{"formula": "the aqueous cleavage of the Si-N bond of Si(NH2)2F-NHSiH3 (a cluster model of silicon nitride) by H2O2 (keeping its O-O bond)", "case": "3 further explicit waters, etchant at 1 mol/L, associative path", "xc": "ωB97M-V/SMD//B3LYP-D4", "remark": "this method missed its lab check", "electronic energy of the seventh transition state relative to the separated reactants (H transfer) [kJ/mol]": -69.3, "electronic energy of the seventh intermediate relative to the separated reactants (adduct) [kJ/mol]": -91.1, "electronic energy of the eighth transition state relative to the separated reactants (Si-N breaks) [kJ/mol]": -59.9, "ΔE_elec of the product complex vs. separated reactants [kJ mol⁻¹]": -100.9}
{"formula": "the aqueous cleavage of the Si-O bond of Si(NH2)2(OH)-OSiH3 (a cluster model of silicon oxynitride) by water (helped by H3PO4)", "case": "3 further explicit waters, etchant at 1 mol/L, associative path", "xc": "ωB97M-V/SMD//B3LYP-D4", "remark": "this method missed its lab check", "electronic energy of the seventh transition state relative to the separated reactants (H transfer) [kJ/mol]": -114.8, "electronic energy of the seventh intermediate relative to the separated reactants (adduct) [kJ/mol]": -117.4, "electronic energy of the eighth transition state relative to the separated reactants (H transfer) [kJ/mol]": -110.9, "electronic energy of the eighth intermediate relative to the separated reactants (adduct) [kJ/mol]": -113.4, "electronic energy of the ninth transition state relative to the separated reactants (Si-O breaks) [kJ/mol]": -102.5, "ΔE_elec of the product complex vs. separated reactants [kJ mol⁻¹]": -137.5}
{"formula": "aqueous Si–N bond cleavage in Si(NHSiH3)2F-NHSiH3 (Si3N4 cluster model) by H2O with the assistance of H3PO4", "case": "associative pathway, 3 additional explicit waters, etchant concentration 1 mol/L", "xc": "ωB97M-V/SMD//B3LYP-D4", "remark": "this method missed its lab check", "electronic energy of the seventh transition state relative to the separated reactants (H transfer) [kJ/mol]": -50.8, "electronic energy of the seventh intermediate relative to the separated reactants (adduct) [kJ/mol]": -61.2, "electronic energy of the eighth transition state relative to the separated reactants (Si-N breaks) [kJ/mol]": -40.0, "ΔE_elec of the product complex vs. separated reactants [kJ mol⁻¹]": -88.5}
{"formula": "the aqueous cleavage of the Si-N bond of Si(NH2)2(OH)-NHSiH3 (a cluster model of silicon nitride) by water (helped by H3PO4)", "case": "3 further explicit waters, etchant at 1 mol/L, associative path", "xc": "ωB97M-V/SMD//B3LYP-D4", "remark": "this method missed its lab check", "electronic energy of the seventh transition state relative to the separated reactants (H transfer) [kJ/mol]": -103.2, "electronic energy of the seventh intermediate relative to the separated reactants (adduct) [kJ/mol]": -123.3, "electronic energy of the eighth transition state relative to the separated reactants (Si-N breaks) [kJ/mol]": -94.3, "ΔE_elec of the product complex vs. separated reactants [kJ mol⁻¹]": -108.1}